First-principles data

Calculations on KCuAgBiCl6 in R3 with HSE06 (remark: doubtful: it includes the strain energy of another functional's geometry) yield an energy of mixing from KCu2BiCl6 and KAg2BiCl6 in the R-3 structure of -1.536 meV/atom.